| Compound | Space group | Case | Method | Remark | Debye temperature from elastic constants [K] |
|---|---|---|---|---|---|
| Mg6O5Se | C2/m | - | r2SCAN | - | 649.8 |
| CsNiF3 | Pm-3m | - | SevenNet-0 (machine-learned potential) | - | 329.4 |
| TaAu | P4/mmm | - | HSE06 | - | 278.9 |
| Heusler ZrCo2Al | - | at the lattice parameters of ZrCo2Ga | r2SCAN | - | 503.2 |
| CaCo2O3 | Cmmm | - | PET-OMat-S (machine-learned potential) | - | 385.9 |
| ordered Mg0.5Zn0.5Se | P4/mmm | - | PBEsol | - | 339.2 |
| CaPdNi | Imma | - | PBEsol | - | 340.6 |
| TaW7 | Cmmm | - | EAM (force field) | - | 363.0 |
| NiMoF6 | R-3 | - | HSE06 | - | 343.8 |
| VPd | P4/mmm | - | PBEsol | - | 463.0 |
| Rb4ZrTiBi4 | I222 | - | PBEsol | - | 97.51 |
| FePt2Pd | Pmmm | - | rVV10 | - | 286.5 |
| ScGaB2O6 | R-3 | - | PBEsol | - | 749.9 |
| Nb8Pt | Fmmm | - | PBEsol | - | 346.1 |
| Cd3SbBr3 | Pm | at the lattice parameters of Cd3SbI3 | r2SCAN | - | 122.4 |
| IrNi | I41/amd | - | PBEsol | - | 427.6 |
| Yb2O2Te | P-3m1 | under 3 GPa | HSE06 | - | 352.8 |
| SrTiF6 | R-3m | - | LDA | - | 430.7 |
| BaNiSn2 | Cmcm | - | PBEsol | - | 240.0 |
| MoFeGa | I4mm | - | HSE06 | doubtful | 481.9 |
| Ti3Pt | Cmcm | - | HSE06 | doubtful: it relaxed to a cell whose proportions differ from the given one's by over 8% | 268.0 |
| K2TiBr6 | I4/m | - | PBEsol | - | 124.5 |
| Au4Li3 | Immm | - | PBEsol | - | 218.4 |
| MgAg2ZrSe4 | I-4 | - | PBEsol | - | 147.7 |
| K2MnSe2 | Ibam | - | r2SCAN | not the ground state | 190.1 |
| SrLiSb | P63/mmc | - | WC | - | 288.0 |
| SnGeSeTe | R3m | - | rVV10 | - | 181.7 |
| In3ScO6 | R-3 | on the lattice of Y3ScO6 | PBEsol | - | 414.6 |
| Mo3Pt5 | Cmmm | - | MEAM (force field) | doubtful: it relaxed to a cell whose proportions differ from the given one's by over 8% | 285.6 |
| Au7Cu | Fmmm | - | r2SCAN | - | 134.1 |
| Mg2BeCd3S6 | P3m1 | - | PBEsol | - | 257.5 |
| ordered Mg0.4Hg0.6Se | I-4m2 | - | PBEsol | - | 168.1 |